crystal & case & theory & remark & adsorption energy for molecular (undissociated) adsorption, negative if favorable [eV] \\
\hline
clean TiN(100) surface & ZrCl4 adsorbed on a full inhibitor layer of aniline (bound by aniline → C6H6N* + ½ H2; 4.5 per nm²), slab cell with a surface area of 1.78 nm² & r2SCAN+rVV10 & not checked against measurements & -0.42 \\
methyl-terminated amorphous SiO$_2$ with residual OH (2.8 Si-CH$_3$ and 1.4 OH per nm²), a model of SiOCH & bis(ethylcyclopentadienyl)ruthenium adsorbed on a full inhibitor layer of (3-aminopropyl)triethoxysilane (bound by APTES + H* → SiC7H18NO2* + C2H6O; 0.7 per nm²), slab cell with a surface area of 1.45 nm² & HSE06-D3(BJ)//r2SCAN+rVV10 & not checked against measurements; one patch of a glass that a learned potential made; the slab may have a lower form & -0.92 \\
clean tungsten-terminated WC(0001) & tricarbonyl(trimethylenemethane)ruthenium adsorbed on a full inhibitor layer of (dimethylamino)trimethylsilane (bound by SiMe3(NMe2) → SiC4H12N* + CH3*; 1.1 per nm²), slab cell with a surface area of 0.88 nm² & rev-vdW-DF2//r2SCAN+rVV10 & not checked against measurements & -3.36 \\
a-TiO$_2$ with an OH site density of 4.1 sites/nm² & tetrakis(dimethylamido)titanium adsorbed on a full inhibitor layer of acetylacetone (enol) (bound by Hacac + OH* → C5H7O2* + H2O; 2.0 per nm²), slab cell with a surface area of 1.46 nm² & rev-vdW-DF2//r2SCAN+rVV10 & not checked against measurements; one patch of a glass that a learned potential made & -0.89 \\